DFT results

Crystal  Symmetry  Theory  Electron effective mass [m_e]
SrNiO3  P63mc  DFT (PBEsol)  1.53